* Ba<sub>4</sub>Fe<sub>4</sub>O<sub>11</sub> (P1, No. 1): r²SCAN E<sub>form</sub> -2.29 eV atom⁻¹
* MgAl<sub>2</sub>SiN<sub>4</sub> (I-42m, No. 121): diffusion Monte Carlo on cohesion (with LDA's fixed nodes) E<sub>coh</sub> (DMC) 5.57 eV atom⁻¹
* K<sub>5</sub>Te<sub>3</sub> (I4/m, No. 87), compare: mixture: PBEsol against the same mixture relaxed again formation energy with respect to competing phases (PBEsol) -5 meV atom⁻¹
* CsCl-type magnesium monoxide: HSE calculated smallest direct gap 5.29 eV [expt.: MgO (rock salt, Fm-3m): band gap = 7.7 eV]